Within DFT (PBEsol), Sc2NiGe (P21/m) is found to have a bulk modulus B of 102 GPa.
Within phonons alone in r2SCAN, at 300 K, Y2Zr2N3 (C2/m) is found to have a r2SCAN electron mean free path at 300 K, including any spin-orbit correction of 5.7 nm and an intrinsic (phonon-limited) resistivity ρ at 300 K of 52.63 μΩ·cm.
SmZnAsO (P4/nmm) was studied in r2SCAN meta-GGA, where its mass per unit volume equals 7.11 g/cm3 and its energy relative to competing phases equals -72 meV per atom.
LaAu₂Zn₃ (P6/mmm) was studied in r2SCAN meta-GGA, where its mass per unit volume equals 10.53 g/cm3, its energy relative to competing phases equals 5 meV per atom, its crystal binding energy relative to isolated atoms equals 3.07 eV per atom and its total density of states (TDOS) at EF equals 0.52 per eV per atom.